Simulation summary

defect complex of an oxygen vacancy and an added sulfur atom near the a-Al2O3/a-InGaZnO4 heterointerface (0.4 Å from interface 2 on the amorphous Al2O3 side) was studied in HISS (remark: one site in one model; shallow levels aren't counted; the defect moves or rebonds away from this site; includes a wider rearrangement of the stack; a more oxidized form may be more stable; a charge that is stable in HSE06 wasn't tried in r2SCAN; its depth differs with its charge), where its preferred charge state for a Fermi level at the valence band top of amorphous InGaZnO4 equals 6 e. Within TASK, N on O's site near the interface of amorphous SiO2 on amorphous InGaZnO4 (1.3 Å into the amorphous InGaZnO4 from interface 1) (remark: one site in one model; shallow levels aren't counted; includes a wider rearrangement of the stack; a lower state of another sort isn't counted) is found to have a preferred charge state for a Fermi level at the valence band top of amorphous InGaZnO4 of 5 e and a charge state of lowest formation energy at the conduction band minimum of amorphous InGaZnO4 of -1 e.